Calculated properties

Calculations on K₄Ce₃O₇(O₂) [Cm, monoclinic] with HSE06 yield a calculated direct band gap of 3.32 eV and a calculated SOC-corrected band gap of 3.18 eV.